Computed values

Formula & Symmetry & Case & Theory & Remark & Result \\
\hline
As on the Si sublattice at the coincidence interface of Si-terminated CoSi₂(111) against bcc Ta(110) & - & A = 1.22 nm² per solute, coincidence lattice of 5:8 surface meshes, azimuthal rotation 24.7°, Ta strained by 0.5% and -1.5% & DFT-r2SCAN & not checked against measurements; an idealized interface, with no sites tried inside the Ta; the conductor would break within itself first & surface segregation energy of the solute from a substitutional site in bulk CoSi₂ to the Ta fracture surface, negative when segregation is favorable -1.62 eV \\
isolated slab with 6 metal-atom layers built from bulk P42/nmc Hf₀.₅Zr₀.₅O₂ in the (001) orientation & - & top and bottom each with 1 extra O as peroxide per 26 Å² cell, alternating atomic layers of Hf and Zr, (hkl) in the 3.6 × 3.6 × 5.2 Å setting & r²SCAN+rVV10 & not checked against measurements; it may have no barrier to the lower form; only metastable & specific surface energy (mean of both faces, relative to the crystal and free O2 at 0 K) 1.7 J m⁻²; ΔE vs. bulk m-phase (P21/c) and free O₂ at 0 K 536.6 meV per cation; energy relative to the most stable structure found for this film 13 meV per cation; abs(E_vac(top face) − E_vac(bottom face)) 0.00 eV \\
individual Re atom on the (111) surface of Cu & - & - & transition-state theory on RPBE with r²SCAN+rVV10's prefactor & the same calculation in r2SCAN+rVV10 missed its lab check on barriers; only a scale, as the barrier is under 3 kT & k_hop per path along the easiest direction (T = 25 °C) 6.2e+11 s⁻¹; k_hop per path along the easiest direction (T = 100 °C) 7.1e+11 s⁻¹; k_hop per path along the easiest direction (T = 250 °C) 8.2e+11 s⁻¹; k_hop per path along the easiest direction (T = 400 °C) 8.9e+11 s⁻¹ \\
aqueous cleavage of the Ge-H bond of Ge(GeH3)3-H (a cluster model of germanium) by F⁻ with NH4⁺ & - & 1 M pre-complexed etchant, +3 explicit H2O, direct reaction, no adduct formed & r²SCAN-D4/SMD//B3LYP-D4 & this method missed its lab check; the change with temperature is unreliable; ωB97M-V's barriers for Ge and SiGe are far above those from measured etch rates & log10 of the pseudo-first-order Eyring rate constant per bond in s⁻¹ at 80 °C and 1 mol/L preassociated etchant -8.4 \\
Si0.5Ge0.5(100)-(2×1), with one H on each dimer atom & - & etch step (*Ge)(*Si)GeH2 → the surface without it + GeH2(g) (GeH2 leaving; once the site has reacted with 1 H2), at the Ge that starts bonded to H at 1.53, H at 1.54, Si at 2.39 and Ge at 2.43 Å, whose 2.39 Å bond breaks, whose 2.43 Å bond breaks, 1.22 nm² cell & r²SCAN+rVV10 & one random arrangement of the alloy & ZPVE correction to the reaction energy with the products desorbed and separated -0.17 eV \\
ScF₃(s) & Pm-3m & etch reaction ScF3(s) + 2 Htfac(g) → ScF(tfac)2(g) + 2 HF(g) (tfac = trifluoroacetylacetonate) & HSE06-D3(BJ)//r²SCAN+rVV10 & only r2SCAN+rVV10 has a lab check's verdict & total reaction energy per atom removed 2.45 eV \\
reaction Ti(CH3)Cp2* → TiCp2* + CH3* on Si/Ti-terminated Ti5Si3(0001) & - & - & optB88-vdW//rev-vdW-DF2 & this method puts whole depositions too far uphill; the program warned about an electronic state; an adsorbate's ring lies on the surface, and has nearly left its metal & reaction energy relative to isolated adsorbed species, without coadsorbate interactions -0.86 eV \\
Si-centred dangling bond with O₂Si back-bonds near the interface of SiO₂ grown on Si(111) & - & 1.4 Å into the amorphous SiO2 from interface 1, total charge 0, reaction: Si• + HF → Si-F + H & HSE06 + transition-state theory with a kT/h prefactor & one path at one site in one model; the released atom ends up bonded, not free; not checked against measurements & lg(kf/s⁻¹), ZPE-corrected, at 125 °C 11.0; lg(kf/s⁻¹), ZPE-corrected, at 400 °C 12.0 \\